Computed values

Σ11 (113)[11̄0] symmetric tilt grain boundary of CaF2-structured CoSi₂ with substitutional Al on Co sites, 2.13 solute atoms/nm²
functional: r2SCAN meta-GGA
minimum Al-Si distance: 2.48 Å
minimum Al-Co distance: 2.52 Å
extra boundary-normal displacement of the grains compared with the clean boundary (positive = expansion): 0.17 Å

Al substituting for Ti at the (113) twin boundary in C54 TiSi2, 1.4 solute atoms per nm², with a the shortest axis and c the longest
functional: r2SCAN meta-GGA
minimum Al-Si distance: 2.52 Å
minimum Al-Ti distance: 3.11 Å
Bader charge of the Al solute: 1.73 e
extra boundary-normal displacement of the grains compared with the clean boundary (positive = expansion): 0.04 Å

Al substituting for Si at the (112)[1-10] symmetric tilt grain boundary in C11b MoSi2, 4.89 solute atoms per nm²
functional: r2SCAN meta-GGA
minimum Al-Si distance: 2.60 Å
minimum Al-Mo distance: 2.64 Å
Bader charge of the Al solute: 1.89 e
extra boundary-normal displacement of the grains compared with the clean boundary (positive = expansion): 0.03 Å